Computed values

Within LDA, a sheet of LiSnBr3 (space group Cmc21) (2 layers) is found to have a conduction-band effective mass of 0.48 m₀.